Simulation summary

At the r2SCAN+rVV10 level, wurtzite GaN alloyed with Lu at 8.33% of the cation sites (0 GPa, Ga44Lu4N48 quasirandom supercell, single configuration) shows an average effective coordination number of Ga of 4.0, a mean bond length around Ga of 1.951 Å, an average effective coordination number of Lu of 4.0, a mean bond length around Lu of 2.145 Å, an average effective coordination number of N of 3.9 and a mean bond length around N of 1.959 Å.
According to GGA-PBEsol, a 4-atom Mn cluster on bare cubic TaN(100), distorted (lowest heaped or upright form) (remark: a soft, vacancy-free slab, unlike the real crystal) has a shortest Mn-Mn internuclear distance in the cluster of 2.28 Å, a nearest-neighbour distance to surface N of 1.84 Å, a qB(cluster) of 0.13 e, a μ_spin(cluster), Hirshfeld of 3.5 μB and an energy to detach the cluster from the support with its shape held frozen (positive if bound) of 7.35 eV.
According to HSE06 on r2SCAN+rVV10 geometries, Pca2₁ ZrO2 with 6.25% Sc on cation sites, compensated by vacancies on 1.56% of O sites (biaxially strained (+3%) (001) film, single Zr30Sc2O63 SQS, coherent polarization reversal by exchange of the polar and nonpolar spacer layers) has a computed VBM–CBM gap (at the transition state) of 5.0 eV.
At the r2SCAN+rVV10 level, single Cr atom on free-standing ML 1H-MoS2 with a pair of nearest-neighbour vacant S columns (remark: this method missed its lab check) shows a binding energy at the global-minimum site with respect to the free atom, positive if bound of 3.07 eV, a transition-state energy for penetration relative to the free atom of -1.10 eV, an energy at the most stable site relative to bulk Cr of 0.68 eV, a transition-state energy for passing through the sheet, relative to bulk Cr of 2.65 eV, an energy relative to an adatom on the pristine sheet at its deepest site of -1.70 eV and an energy of the penetration transition state referenced to the adatom on the pristine sheet of 0.28 eV.
At the harmonic transition-state theory on RPBE//rev-vdW-DF2 level, the reaction Co(iPr-dad)* → Co* + iPr-dad* on Si-terminated CoSi2(111) (iPr-dad: 1,4-diisopropyl-1,4-diazabutadiene) (remark: the saddle has no imaginary mode on a rigid slab; the surface itself rearranges; a much lower path may exist; DFT didn't follow the whole path) shows a log₁₀ of the forward rate constant kf (s⁻¹) at 200 °C of -1.0, a log₁₀ of the forward rate constant kf (s⁻¹) at 300 °C of 1.4, a log₁₀ of the forward rate constant kf (s⁻¹) at 400 °C of 3.1 and a base-10 logarithm of the per-site reverse rate constant in s⁻¹ at 300 °C and unit coverages of 4.2.
At the ωB97M-V//ωB97X-D3(BJ) level, gaseous Pt(PMe3) (name: (trimethylphosphine)platinum) (remark: not checked against measurements; more diffuse functions might bind the anion more) shows an EA_adiab of 0.13 eV and a vertical electron detachment energy of the anion of 0.17 eV.
At the TASK level, V_O with added S near the a-Al2O3/a-InGaZn4O7 interface (z = 0.2 Å into amorphous Al2O3, with z = 0 at interface 1) (remark: one site in one model; a metastable level in HSE06; includes a wider rearrangement of the stack; the same calculation in HSE06 missed its lab check) shows a +4/+3 CTL referenced to the VBM of amorphous InGaZn4O7 of 1.11 eV.
According to CCSD(T)//ωB97X-D3(BJ), the gas-phase dissociative ionization e⁻ + SiEt2Cl → SiEtCl⁺ + C2H5 + 2 e⁻ (remark: not checked against measurements) has a reaction threshold energy from thermochemistry at 0 K of 10.66 eV.
According to ωB97X-D3(BJ), gaseous SiF2Br2 (name: dibromodifluorosilane) has a Hirshfeld charge q(Si) of 0.45 e, a Hirshfeld charge q(F) per atom of -0.18 e and a Hirshfeld charge q(Br) per atom of -0.05 e.
According to r2SCAN+rVV10, a rearranged form of amorphous SiO2 with F, after adsorbing 4.1 HF per nm² (1.45 nm² cell) (remark: a rebuilt layer, which a real surface needn't reach; one patch of a glass that a learned potential made) has an initial mean Bader charge on lifted surface O with 2 bonds to added H of -1.68 e and an average Bader charge after modification on lifted surface O bonded to 2 added H of -1.19 e.
According to r2SCAN+rVV10, the reaction CH3(g) + H* → CH4(g) (abstraction by a radical) at a surface C atom on H-covered diamond(001)-2×1 (cell cross-section 1.01 nm² parallel to the surface) (remark: not checked against measurements) has a ΔE_ads before reaction (negative if bound) of -0.12 eV, an energy of reaction between isolated reactants and isolated products of -0.11 eV, an E(adsorbed products) − E(separated reactants), before desorption of -0.24 eV and an E_des of the gaseous product of 0.14 eV.
According to HSE06, wurtzite Al0.67Sc0.33N alloyed with Ga at 50% of the cation sites (zero pressure, one Ga24Sc16Al8N48 SQS, single-domain state) (remark: not checked against measurements) has a piezoelectric stress constant e33 of 1.81 C/m2, a piezoelectric stress constant e31 of -0.57 C/m2, a piezoelectric stress constant e15 of -0.25 C/m2 and a piezoelectric stress constant e31,f of a clamped thin film of -1.53 C/m2.
At the HISS level, H at an interstitial site in hexagonal La2O3 (M_tot = 1 μ_B at q = 0, M_tot = 0 μ_B at q = -1, metastable state at q = 0) (remark: one charge is never the lowest (negative U); the host also self-traps holes; such values missed their lab check) shows a 0 K emission peak width (FWHM) for capture of a VBM hole by the -1 charge state of 0.49 eV.
At the r²SCAN level, Zn+Zr co-substituted rocksalt AlN (cation-site fractions: 16.7% Zn, 16.7% Zr) (0 GPa, Al32Zn8Zr8N48 quasirandom supercell, single configuration) (remark: not checked against measurements) shows an a-axis lattice constant of 4.217 Å.
At the r²SCAN level, the twin lamella three spacings thick on (111) in ZnTe [F-43m] (both faces together) (remark: not checked against measurements) shows a fault energy per unit area of 22.0 mJ/m² and an unrelaxed fault energy of 22.7 mJ/m².
At the PBEsol ΔSCF on r2SCAN geometries level, the Si–vacancy complex (Si_Ga–V_Ga) in InGaZnO4 [P2/m, #10] (Ga and Zn ordered in rows, charge -2, atom: O with 1 Ga at 1.80 Å and 2 Zn at 1.89 to 2.00 Å, 2.2 Å from the defect) (remark: such values missed their lab check) shows an O 1s core-level shift relative to the same site in the perfect crystal of -1.76 eV and an O 1s XPS chemical shift vs. the mean of all oxygen sites in the defect-free crystal of -1.49 eV.